First-principles data

mBEEF predicts that Ta2BaK2O7 (space group I4/mmm, #139) (at 4 GPa) has a calculated electronic band gap of 2.5 eV.
HSE predicts that fluorite-type SrCl2 has a calculated electronic band gap of 6.5 eV. Experimentally, it has a band gap of 7.5 eV.
vdW-DF-cx predicts that Sc3As2S (space group Immm) (-2% biaxial strain in the (100) plane) has a calculated electronic band gap of 0.0 eV.
N12-SX predicts that GaInSTe (space group Pmn21, #31) has a calculated electronic band gap of 1.8 eV.
DD-RSH-CAM gives Zn3Hg2MgS6 (space group P3m1, #156) (at 2 GPa) a calculated electronic band gap of 2.4 eV.
r²SCAN predicts that SnCdRbCsCl6 (space group R3, #146) has a calculated electronic band gap of 2.3 eV.
HSE12s gives AlZn3Zr2 (space group Pmm2, #25) a calculated electronic band gap of 0.0 eV.
ωB97X gives InAuS2 (space group R-3m, #166) (under uniaxial strain of +2% in the [0001] direction) a calculated electronic band gap of 6.2 eV.
HSE predicts that InZnCsBr2Cl4 (space group C2, #5) has a calculated electronic band gap of 4.6 eV.
SCAN+rVV10 gives MgTe (space group P42/mnm) (at 0.5 GPa) a calculated electronic band gap of 3.0 eV. In the lab, MgTe (phase not stated) at ambient pressure shows a band gap of 3.5 eV (approximate).
HSE gives Si5GeSn4 (space group R3m, #160) (at 1 GPa) (remark: doubtful) a calculated electronic band gap of 0.3 eV.
r²SCAN predicts that Sn3OsFe2Nb3Li3 (space group Imm2, #44) has a calculated electronic band gap of 0.7 eV.
HSE predicts that Sn2GaCd (space group P4/mmm, #123) has a calculated electronic band gap of 0.0 eV.
GGA-PBEsol predicts that AlGaScN3 (space group Imm2, #44) (at 5 GPa) has a calculated electronic band gap of 1.6 eV.
LDA+U gives SnBi2ZnO6 (space group R3, #146) a calculated electronic band gap of 3.0 eV.
GW (G0W0@PBE) predicts that Ca2SrSe3 (space group Immm, #71) has a calculated electronic band gap of 3.5 eV.